DFT results

r2SCAN+D4 predicts that LiOH·H<sub>2</sub>O in #6 (species: H2O, start: crystal) (remark: the crystal is unstable) has a decomposition energy per H<sub>2</sub>O released of 0.69 eV per molecule.